Computed values

compound  space group  functional  result
Hf3TiIr12  P4/mmm  DFT (r2SCAN)  V/N 15 Å³/atom
C6H20CuNiO16  P-1  r²SCAN+U+rVV10  E_f -1.0 eV per atom
FrCuUS3  Cmcm  r²SCAN+rVV10  band center ε_3p − E_F of occupied S states -3.74 eV
CsSrScBr6  P-31c  r²SCAN+rVV10  in-plane (ab) electron effective mass 31 m_0; electron effective mass along the c axis 36 m_0
KMgInP2  C2/m  r²SCAN+rVV10  effective mass of holes in the b direction 0.60 m_0; m_h at 12° to [100] 1.1 m_0; hole eff. mass (12° from ab-plane normal) 5.7 m_0
Pr3RuO7  Amm2  r²SCAN shifted to the HSE06 gap  static index of refraction (electronic only) 2.27; optical dielectric constant 5.17; optical constant n at 589 nm 2.42; static electronic birefringence 0.043; Δn at 589 nm 0.048; photon energy at which the direct absorption coefficient reaches 1 μm⁻¹ 2.68 eV
SrIrZn2  Cmcm  DFT (r2SCAN)  V/N 21 Å³/atom
Sc6IrSe2  P-62m  DFT (r2SCAN)  E_f -1.0 eV per atom
Y4PdCu3  Pmm2  DFT (r2SCAN)  Y 4d contribution to N(E_F) in states per eV per Y atom 0.98; Pd 4d contribution to N(E_F) in states per eV per Pd atom 0.088; Cu 3d contribution to N(E_F) in states per eV per Cu atom 0.066
Ba4CaLa3Te8  R-3m  r²SCAN+rVV10  bulk modulus B 43 GPa
ZrNi2Al3  P6/mmm  DFT (r2SCAN)  real part of the relative permittivity at 633 nm 1.7; ε_2 at 633 nm 20
Ag4AuBr5  R3m  r²SCAN+rVV10  conduction-band effective mass 0.13 m_0